| Compound | Space group | Case | Method | Result |
|---|---|---|---|---|
| Ag2ZnSnTe4 | I-4 | - | evGW0@r2SCAN | calculated energy band gap 0.82 eV |
| PbSn$_2$Te$_4$Zn | C2/m | - | DFT-HSE06 | volume 30.6 A^3/atom |
| Fe$_2$GaV | P4/mmm | - | SevenNet-l3i5 (machine-learned potential) | arithmetic mean of the Voigt and Reuss shear moduli 44.58 GPa; E$_{Hill}$ 124.1 GPa; stiffness matrix element C11 298.1 GPa; stiffness matrix element C12 103.9 GPa; stiffness matrix element C13 175.6 GPa; stiffness matrix element C33 214.4 GPa |
| As$_4$BGa$_3$ | R3m | - | DFT-HSE06 | calculated lowest direct band-gap energy E$_{dir}$ 0.675 eV |
| AuCaPSr | F$\bar{4}$3m | - | DFT-r2SCAN | volume 24.6 A^3/atom |
| antifluorite potassium telluride | - | uniaxial strain ∥ [001]: +3% | WC | energy difference ΔE with respect to the unstrained lattice 2.479 meV atom⁻¹; σ (uniaxial, tension positive) 0.607 GPa |
| TlSb2O4Br | P4/mmm | - | DFT-PBEsol | hole effective mass (harmonic mean over directions) 0.724 m_0; arithmetic mean of the Voigt and Reuss shear moduli 36.54 GPa; E$_{Hill}$ 94.75 GPa; stiffness matrix element C11 163.4 GPa; stiffness matrix element C12 110.2 GPa |
| O$_3$Sr$_4$ | P$\bar{4}$3m | - | DFT-HSE06 | calculated energy band gap 0.82 eV |